DFT results

RhHfO2(BO3) (Cc) | r2SCAN | volume per atom 10.4 Å^3/atom